Computed values

wurtzite Al0.67Sc0.33N with Y on 8.33% of the cation sites ((0001) film at -2% biaxial strain, one quasi-random Al28Sc16Y4N48 cell) was studied in LDA (remark: the same calculation in r2SCAN+rVV10 missed its lab check), where its electromechanical coupling coefficient k_t² equals 16.2 %.
wurtzite AlN with Sc on 25% of the cation sites ((0001) film at +2% biaxial strain, one quasi-random Al36Sc12N48 cell) was studied in r2SCAN+rVV10 (remark: this method missed its lab check), where its electromechanical coupling coefficient k_t² equals 25.9 %.
Within LDA, wurtzite AlN alloyed with Sc at 8.33% of the cation sites ((0001) film, ε_xx = ε_yy = 0%, single SQS cell (Al44Sc4N48)) (remark: the same calculation in r2SCAN+rVV10 missed its lab check) is found to have an electromechanical coupling coefficient k_t² of 11.1 %.
wurtzite GaN with La on 16.7% of the cation sites ((0001) film at +3% biaxial strain, one quasi-random Ga40La8N48 cell) was studied in r2SCAN (remark: not checked against measurements), where its electromechanical coupling coefficient k_t² equals 4.1 %.
wurtzite ZnO alloyed with Ca at 16.7% of the cation sites (unstressed, disorder represented by a single Zn40Ca8O48 quasirandom cell) was studied in PBEsol (remark: not checked against measurements), where its electromechanical coupling coefficient k_t² equals 13.0 %.
wurtzite AlN alloyed with Sc at 41.7% of the cation sites (unstressed, disorder represented by a single Al28Sc20N48 quasirandom cell) was studied in r2SCAN+rVV10 (remark: this method missed its lab check; functionals disagree widely), where its electromechanical coupling coefficient k_t² equals 28.4 %.
Within r2SCAN, wurtzite AlN alloyed with Gd at 33.3% of the cation sites ((0001) film, ε_xx = ε_yy = -3%, single SQS cell (Al32Gd16N48)) (remark: the same calculation in r2SCAN+rVV10 missed its lab check) is found to have an electromechanical coupling coefficient k_t² of 2.8 %.
wurtzite AlN carrying Mg on the cation sublattice at 8.33% site occupancy and O on the anion sublattice at 8.33% site occupancy (unstressed, disorder represented by a single Al44Mg4N44O4 quasirandom cell) was studied in HSE06 (remark: the same calculation in r2SCAN+rVV10 missed its lab check), where its electromechanical coupling coefficient k_t² equals 8.4 %.
wurtzite GaN alloyed with Y at 41.7% of the cation sites (unstressed, disorder represented by a single Ga28Y20N48 quasirandom cell) was studied in HSE06 (remark: not checked against measurements), where its electromechanical coupling coefficient k_t² equals 14.5 %.
wurtzite Al0.67Sc0.33N:Mg (12.5% of cation sites) with compensating N vacancies (4.17% of N sites) (unstressed, disorder represented by a single Al26Sc16Mg6N46 quasirandom cell) was studied in LDA (remark: the same calculation in r2SCAN+rVV10 missed its lab check), where its electromechanical coupling coefficient k_t² equals 37.1 %.
wurtzite AlN co-doped with Be (12.5% of cation sites) and Zr (12.5% of cation sites) (unstressed, disorder represented by a single Al36Be6Zr6N48 quasirandom cell) was studied in PBEsol (remark: the same calculation in r2SCAN+rVV10 missed its lab check; linear only in small fields; linear only in small strains; functionals disagree widely), where its electromechanical coupling coefficient k_t² equals 13.3 %.
the wurtzite polymorph of ZnO missing 2.08% of its lattice oxygen with the resulting vacancies uncompensated (variable-cell relaxation to zero stress, Zn48O47 supercell) was studied in r2SCAN (remark: not checked against measurements), where its electromechanical coupling coefficient k_t² equals 7.1 %.